Computed values

tetragonal Ba2Sr4PbFe4O10Cl6 (P4/mmm, no. 123) was studied in r²SCAN+U, where its max. atomic moment equals 3.81 μ_B, its μ_0M_s equals 0.00 T and its lowest energy among non-FM spin configurations, referenced to FM equals -278 meV per magnetic atom.

Within r²SCAN+U, CuCoO2 (C2/m) is found to have a formation enthalpy of -1.01 eV atom⁻¹.

Within r2SCAN meta-GGA, rhombohedral TiTa3C2N2 (R-3m, no. 166) is found to have a calculated density of 12.57 g/cm^3, a signed distance to the hull of all other phases (positive above) of 81 meV/atom, a cohesive energy per atom of 7.76 eV atom⁻¹ and a N(EF) of 0.35 per eV per atom.

Within r2SCAN meta-GGA, tetragonal TcAlGe (P4/mmm, no. 123) is found to have an incompressibility of 189 GPa.

orthorhombic LaBiO2Te (Cmcm, no. 63) was studied in Meep, on r²SCAN with the gap of HSE06, where its WGP ER (λ = 248 nm) equals 32.9 dB and its transmittance of the wire-grid polariser at a wavelength of 248 nm equals 44 %.

Within Boltzmann equation in r²SCAN, tetragonal Mg14CdZnO16 (P4/mmm, no. 123) is found to have an anisotropy factor κ_lat(max)/κ_lat(min) at T = 300 K from the BTE with the r2SCAN meta-GGA of 1.02, a lowest principal lattice thermal conductivity at 300 K from the phonon Boltzmann equation with r2SCAN force constants of 15.60 W/m·K, a ⟨Γ/ω⟩ (phonon BTE, r2SCAN, 300 K) of 1.29 % and a r²SCAN-calculated mean κph at 300 K of 15.7 W/m·K.

Within r2SCAN meta-GGA, monoclinic Mg2SnGeN4 (Pc, no. 7) is found to have a formation enthalpy of -0.61 eV atom⁻¹.

CrHfSbO6 (P-31c) (temperature: 300) was studied in Boltzmann equation in r²SCAN+U, where its mean relative phonon linewidth at 300 K (BTE, r2SCAN+U) equals 0.75 % and its wave-like tunneling fraction of the lattice thermal conductivity at 300 K from the Boltzmann transport equation with r2SCAN+U equals 1.41 %.